First-principles data

[GFN1-xTB (tight binding)] ZrSi4C5 (space group P3m1): elastic stiffness constant C44 = -31.44 GPa
[rVV10] In4TeSeS2 (space group P3m1) (remark: doubtful): elastic stiffness constant C44 = 9.70 GPa, νH = 0.298
[SevenNet-l3i5 (machine-learned potential)] trigonal V₅Ta₂TiC₄ (space group P3m1): elastic stiffness constant C44 = 71.46 GPa, νH = 0.329, aggregate compressional wave velocity VP = 6.095 km s⁻¹, polycrystalline shear wave velocity = 3.077 km s⁻¹, θD from elastic constants = 447.6 K
[PET-MAD-S 1.6+D3(BJ) (machine-learned potential)] ZrSiC2 (space group R3m) (remark: doubtful: the cell is unstable against strain in DFT): elastic stiffness constant C44 = 25.31 GPa, νH = 0.334, aggregate compressional wave velocity VP = 7.282 km s⁻¹, polycrystalline shear wave velocity = 3.637 km s⁻¹, θD from elastic constants = 513.3 K
[PET-MAD-S 1.6 (machine-learned potential)] trigonal In₆N₅P (space group P3m1): elastic stiffness constant C44 = 38.83 GPa, νH = 0.336, empirically predicted hardness HV = 6.661 GPa, aggregate compressional wave velocity VP = 5.261 km s⁻¹, polycrystalline shear wave velocity = 2.616 km s⁻¹, θD from elastic constants = 340.2 K
[WC] L12 Zn₃Nb (space group Pm-3m): elastic stiffness constant C44 = 99.45 GPa, νH = 0.258, aggregate compressional wave velocity VP = 5.483 km s⁻¹, polycrystalline shear wave velocity = 3.134 km s⁻¹, θD from elastic constants = 424.0 K
[DFT-r2SCAN] wurtzite mercuric sulfide, started as wurtzite: elastic stiffness constant C44 = 12.23 GPa, ΔE relative to P63mc (form 1) = 0.34 meV/atom, νH = 0.384, aggregate compressional wave velocity VP = 3.241 km s⁻¹, polycrystalline shear wave velocity = 1.407 km s⁻¹, θD from elastic constants = 159.3 K [measured: HgS (cinnabar, P3121): longitudinal speed of sound = 2.4 km/s, transverse speed of sound = 1.27 km/s; HgS (phase not stated): Debye temperature = 152 K (calorimetric, extrapolated to 0 K)]
[DFT (LDA)] trigonal Al₂InAsSb₂ (space group P3m1) (remark: doubtful): elastic stiffness constant C44 = 25.28 GPa, νH = 0.298, empirically predicted hardness HV = 3.936 GPa, aggregate compressional wave velocity VP = 4.367 km s⁻¹, polycrystalline shear wave velocity = 2.342 km s⁻¹, θD from elastic constants = 255.3 K
[PET-OMAD-S (machine-learned potential)] trigonal Ga₂InN₂Sb (space group P3m1): elastic stiffness constant C44 = 0.87 GPa, νH = 0.393
[PET-OMat-S+D3(BJ) (machine-learned potential)] trigonal ordered MgS₀.₅Te₀.₅ (space group P3m1): elastic stiffness constant C44 = 11.20 GPa, νH = 0.371, aggregate compressional wave velocity VP = 4.403 km s⁻¹, polycrystalline shear wave velocity = 1.992 km s⁻¹, θD from elastic constants = 222.5 K
[PET-OMat-S (machine-learned potential)] CuCo3 (space group R-3m): elastic stiffness constant C44 = 67.66 GPa, νH = 0.301, aggregate compressional wave velocity VP = 5.617 km s⁻¹, polycrystalline shear wave velocity = 2.999 km s⁻¹, θD from elastic constants = 447.2 K
[LAK] titanium mononitride (TiN): elastic stiffness constant C44 = 164.1 GPa [measured: C44 = 163 GPa (cubic)]